Simulation summary

| Compound | Symmetry | Case | Method | Remark | Result |
|---|---|---|---|---|---|
| rhombohedral ordered In$_{0.25}$Ga$_{0.75}$As$_{0.75}$Sb$_{0.25}$ | R3m, no. 160 | tin-on-gallium substitution (site 1 of 3), substituted fraction x = 1/12 | DFT-LDA | - | near-Fermi-level density of states (DOS, window half-width ≈ 0.4 eV) 0.165 states/eV per atom |
| Y2CuGa | Fm-3m | (110) surface, 7.4 Å film | GGA-PBEsol | - | E$_{vac}$ − E$_F$ 3.69 eV |
| orthorhombic Y$_2$PtSi | Amm2, no. 38 | (010)-oriented surface, 9.9 Å thick film | GGA-PBEsol | - | surface formation energy 1.50 J m⁻² |
| monoclinic RbNaZnS$_2$ | C2/c, no. 15 | - | HSE | - | mass density 3.073 g/cc; avg. NN distance r$_{NN}$ 2.634 Å; a-axis length 8.186 Å; unit cell dimension b 11.71 Å; c 6.473 Å; angle β between the conventional lattice vectors a and c 124.0 deg |
| tetragonal ordered Ta$_{0.25}$Nb$_{0.75}$Ru | P4/mmm, no. 123 | (110)-oriented surface, 10.7 Å thick film | GGA-PBEsol | - | near-Fermi-level density of states (DOS, window half-width ≈ 0.2 eV) 0.978 states/eV per atom |
| TaW4S8Se2 | Cm | sheet, 2 layers | optB88-vdW | - | near-Fermi-level density of states (DOS, window half-width ≈ 0.2 eV) 0.246 states/eV per atom |
| tetragonal Hf$_4$NbZn$_5$ | P4/mmm, no. 123 | (101)-oriented surface, 6.5 Å thick film | MACE-MPA-0 (machine-learned potential) | - | surface formation energy 1.74 J m⁻² |
| Ni3InSnS2 | R-3m | neutral Sn-on-In antisite, 28-atom cell, from the pure elements | r²SCAN | - | formation energy E$_f$ 0.49 eV |
| Nb2Mo2O11 | R-3m | W substituting for Mo, 1 in 4 | HSE06+D3(BJ) | doubtful: it includes the strain energy of another functional's geometry | substitution energy -0.60 eV |
| rhombohedral CoTl$_2$GeO$_6$ | R3, no. 146 | - | r²SCAN | - | near-Fermi-level density of states (DOS, window half-width ≈ 0.4 eV) 0.220 states/eV per atom; spin polarisation near the Fermi level -92.43 %; largest atomic spin magnetic moment 2.658 μ_B |
| rhombohedral Sc$_4$Zn$_3$Al | R-3m, no. 166 | (11-20)-oriented surface, 11.7 Å thick film | HSE12 | - | near-Fermi-level density of states (DOS, window half-width ≈ 0.2 eV) 0.597 states/eV per atom |
| rhombohedral SrMgPd$_4$Sn$_2$ | R-3m, no. 166 | (11-20)-oriented surface, 4.5 Å thick film | r²SCAN | doubtful | near-Fermi-level density of states (DOS, window half-width ≈ 0.2 eV) 0.457 states/eV per atom |